DFT results

Formula & Symmetry & System & Functional & Remark & Result \\
\hline
Co4CuMnSn2 & P4/mmm & ε_biax = +1.5% in the (001) plane & HSE06 & doubtful: it relaxed to a cell whose proportions differ from the given one's by over 8% & N(E) within ~0.4 eV of EF 0.306 states/eV per atom; spin polarization near the Fermi level -27.70 %; largest on-site spin moment 4.082 Bohr magnetons; elastic strain energy 1.969 meV atom⁻¹; average in-plane stress (tensile positive) 1.791 GPa \\
Co5Zr & F-43m & - & OFR2 & - & net magnetic moment μ 1.11 Bohr magnetons per atom \\
Ba2ScAgO4 & P4/mmm & - & PBEsol & - & hole effective mass (harmonic mean over directions) 0.868 m₀; polycrystalline shear modulus in the Voigt-Reuss-Hill approximation 35.22 GPa; Young's modulus (Voigt–Reuss–Hill average) 93.74 GPa; elastic stiffness constant C11 173.9 GPa; elastic stiffness constant C12 50.79 GPa \\
In2ScTe4 & Imma & - & SOGGA & - & N(E) within ~0.4 eV of EF 0.409 states/eV per atom \\
Ge6Si5C3 & Cm & at 2 GPa & BEEF-vdW & - & N(E) within ~0.4 eV of EF 0.060 states/eV per atom \\
Al4AuNi & P3m1 & - & SCAN & doubtful: it includes the strain energy of another functional's geometry & ΔHf -0.28 eV per atom \\
Co2Ga2Se5 & P-3m1 & in the Mn2Ga2Se5 lattice & HSE06 & doubtful & spin polarization near the Fermi level 100 % \\
ordered Mg0.2Hg0.8S0.4Se0.6 & R3m & ε_biax = -0.75% in the (0001) plane & PBEsol & - & calculated band-gap energy 0.00 eV \\
SbTa8 & I4/mmm & - & PBEsol & doubtful: the cell is unstable against strain in DFT & elastic stiffness constant C11 204.8 GPa; elastic stiffness constant C12 229.2 GPa; elastic stiffness constant C13 158.8 GPa; elastic stiffness constant C33 267.1 GPa; elastic stiffness constant C44 80.94 GPa \\
BiFeGa2O6 & R3 & in the BiIn2FeO6 lattice & HSE06 & - & mean distance to the closest neighbouring atom 1.924 Å; average of the 6 shortest interatomic distances from the Ga site 2.237 Å \\
YAsTe & Pnma & +4.5% shear strain between [001] and [100] & r²SCAN & doubtful: the cells may differ in a second way, such as a distortion that only some of them made, so their differences needn't come from the stated change & R(589 nm) 40.81 %; real refractive index (589 nm) 3.641; absorption index k at 589 nm 1.750; real refractive index (193 nm) 1.397; absorption index k at 193 nm 2.204 \\
Cl (chlorine) & I-43m & - & LDA & - & electron band mass 0.50 m₀ \\